formula  system  method  remark  result
gaseous AlMe2(SMe)  name: (methanethiolato)dimethylaluminium  binary-encounter-Bethe (BEB) theory on Hartree-Fock orbitals with an ωB97M-V threshold  not checked against measurements  peak electron-impact total ionization cross section (TICS) 15.7 Å²; electron energy at the ionization cross section maximum 66 eV
4H-SiC(0001) with 1 ML of OH atop the surface Si atoms  band of the Si-O stretch of OH bonded to Si (mixed with the motion of the slab's own bonds; the lower in wavenumber of 2 such; 11 modes per cell), cell area 1.0 nm²  rev-vdW-DF2  an idealized termination  intensity-weighted average harmonic wavenumber 819 1/cm
pristine NiAl(110)  surface Ni atom (bonded to 6 Al and 3 Ni, and to N of the adsorbate; level with the adsorbate-free surface's top heavy atom) beside intact adsorbed benzotriazole, θ = 1.08 nm⁻²  r²SCAN ΔSCF on r²SCAN+rVV10 geometries  its lab check passed, but had no case like this  Ni 2p3/2 core-electron binding energy (CEBE) from E_F on a scale anchored to one measured line 852.85 eV; binding energy offset of the nickel 2p3/2 photoemission peak from the substrate's own peak -0.02 eV; Ni 2p3/2 core-level shift excluding final-state screening, relative to the same line of the substrate 0.15 eV; relaxation contribution to the Ni 2p3/2 chemical shift with respect to the substrate peak -0.17 eV
amorphous Si3N4 with 4.3 NH2 and 4.3 NH per nm²  reaction [CHO2]* + Mo(CO)6 → [CHO2]Mo(CO)5* + CO at a full inhibitor layer of HCOOH (bound by HCOOH + NH2* → CHO2* + NH3; 4.3 per nm²), 1.16 nm² cell  HSE06-D3(BJ)//r²SCAN+rVV10  not checked against measurements; an unconfirmed saddle; its edge-sharing tetrahedra may be unusually reactive; one patch of a glass that a learned potential made; the slab has a lower form  E_TS relative to the separated reactants 0.83 eV; surface reaction barrier starting from the adsorbed state 1.46 eV